First-principles data

r²SCAN+rVV10 gives tantalum iridium tetratelluride in Cm an elastic tensor component C46 of -7.6 GPa. DFT-r2SCAN predicts that Sr2Sn3O8 in C2/m has an elastic tensor component C11 of 160 GPa, an elastic tensor component C12 of 60.4 GPa, an elastic tensor component C13 of 78.9 GPa, an elastic tensor component C22 of 211 GPa, an elastic tensor component C23 of 104 GPa and an elastic tensor component C33 of 193 GPa.